HSE06+SOC gives hole-type charge carriers in BaBi₂CaMg (Cmc2₁) a Seebeck coefficient at 900 K (doping 1e+18 per cm³) of 0 μV/K. HSE06+SOC predicts that In0.875Al0.125As0.125Sb0.875/In0.8125Al0.1875As0.3125Sb0.6875 on InSb(001) (remark: a layer has next to no gap) has an electron barrier from the first layer into the second of -0.076 eV, a hole barrier from the first layer into the second of 0.023 eV, a computed first layer's gap of 0.058 eV and a computed second layer's gap of 0.005 eV. r²SCAN+rVV10 with HSE06 band edges gives a MoS₂(0001) (R3m)/GeSb₂Te₄(0001) (R3̄m) junction (remark: this method missed its lab check) a conduction offset (film less substrate) of 0.28 eV. r²SCAN+rVV10 gives Ag₂GeHgS₃Te (Cm) a field gradient Vzz (Hg) of 18.4 ×10²¹ V/m², a field gradient's asymmetry (Hg) of 0.69, a quadrupole coupling size (Hg) of 172 MHz and a highest NQR line (Hg) of 92.7 MHz.